Calculated properties

[ωB97M-V without VV10//ωB97X-D3(BJ)] gaseous [AlH3]2, name: aluminium trihydride dimer (remark: not checked against measurements): average static electronic dipole polarizability = 9.15 Å³
[r2SCAN+rVV10//rev-vdW-DF2] MoO(NH)(OH)Cl₂* dissociation to MoO(NH)Cl₂* + OH* on β-Mo₂N(001) (Mo/N termination) (remark: this method puts whole depositions too far uphill): surface reaction energy ΔE, each adsorbate in its own cell = -0.28 eV
[LAK on r2SCAN geometries] amorphous mixed oxide of indium, gallium and zinc in the atomic proportions 1:2:1, O atom (bonded to 4 Zn; to 3 Zn without the defect; 2.32 Å from the defect) at an O vacancy holding two H (charge 0; as two H on metals; the missing O was bonded to 1 In, 2 Ga and 1 Zn; nearest metals Zn at 1.9 Å, Ga at 2.0 Å, In at 2.2 Å, Ga at 3.0 Å and Ga at 3.2 Å) (remark: such values missed their lab check; a learned potential made the glass; includes a lasting rearrangement of the glass): oxygen-17 quadrupolar coupling C_Q = 1.97 MHz
[r2SCAN+rVV10] Hf(NEtMe)4 adsorbed on bare Ge(100), with buckled dimers (p(2×2)), undissociated, 0.39 molecules/nm² (remark: this method missed its lab check): energy of adsorption, negative when adsorption is favorable = -2.71 eV
[RPBE//rev-vdW-DF2] the reaction CH3C(CH2)(O)C(CH)CH2* → CH3C(CH)(O)C(CH)CH2* + H* on Ru(10-11) (remark: not checked against measurements): surface reaction energy ΔE, each adsorbate in its own cell = 0.14 eV
[DD-r2SCAN] CaF2 (space group Fm-3m), As migration by the interstitial mechanism, path: the lowest for long-range travel within one plane, charge -1 (remark: a rival form or path lies close; not checked against measurements): migration volume ΔVm = ∂Em/∂P = 1.9 Å³, rate of change of the diffusion barrier with equibiaxial tensile strain in the (001) plane, lowest value over orientations = -48 meV/%, rate of change of the diffusion barrier with equibiaxial tensile strain in the (001) plane, highest value over orientations = 29 meV/%, min. dE_m/dε over orientations (uniaxial stress ∥ [110], tensile ε > 0) = -97 meV/%, maximum strain derivative of the migration barrier over orientations, uniaxial stress along [110] (tensile strain positive) = 70 meV/%
[r2SCAN on r2SCAN+rVV10 geometries] hydroxylated (1̄11) face of monoclinic-phase HfO₂ bearing 2.3 terminal and 2.3 bridging OH groups per square nanometer, surface Hf atom (bonded to 6 O, and to N of the adsorbate; 1.5 Å below the adsorbate-free surface's top heavy atom) beside intact adsorbed SiMe3(NMe2), adsorbate coverage of 0.76 per nm²: Bader atomic charge q(Hf) in the electronic ground state = 2.66 e, Q_Bader of Hf (final state, incl. core-hole charge) = 2.78 e
[LDA on r2SCAN+rVV10 geometries] slab model of the monoclinic ZrO₂ (110) surface (P21/c, free-standing, 8 cation layers), H₂O coverage of 2 per 39 Å² on each side (remark: not checked against measurements): relative energy (references: bulk monoclinic P21/c and free H₂O, 0 K) = 10.6 meV per cation